First-principles data

We ran VASP (PBEsol with hybrid band edges) on Mg-doped CuScO2 (10^20.7 cm⁻³) grown at 1100 °C with an anion share of 0.7 and a Cu share of 1 and found that its acceptor level is 0.256 eV. When cubic perovskite CdF3Tl is calculated with DFT-r2SCAN, the theoretical least direct gap is 4.69 eV. When BaSrSi2O6 (P21) is calculated with r²SCAN with spin-orbit coupling, ΔSCF scaled to measurement, the energy of Pb²⁺'s A band in absorption is 4.90 eV. When trigonal lithium calcium oxide Li2CaO2 (P-3m1) (gap: G0W0, wavelength: 193, thickness: 500) is calculated with r²SCAN with independent particles and G0W0's gap, at long wavelengths, the long-wave refractive index by independent particles is 1.68 and the long-wave birefringence by independent particles is 0.002. When the MOF Mn(pyz)2GeF6 is calculated with r²SCAN-D4, the binding of CO2 is 49.1 kJ/mol and the binding of C2H2 is 52.4 kJ/mol. When monoclinic Ba2IP7 (P21/m) is calculated with DFT-HSE06, the theoretical least direct gap is 1.92 eV. We ran r²SCAN+rVV10 on tetragonal gallium hafnium telluride GaHfTe (P4/nmm) and found that its net magnetic moment is 0.0 μB/atom. When tetragonal barium iron titanium oxide Ba2FeTiO6 (P4/mmm) is calculated with r²SCAN+U, the formation energy is -2.8 eV/atom.